1. YSi contact to SiGe(110): r2SCAN with HSE06 band edges electron barrier 0.71 eV, hole barrier 0.33 eV